Computed values

compound	space group	method	states at Fermi level with spin-orbit coupling [per eV per atom]
Ba2Pt6SnP	C2/m	r2SCAN	0.32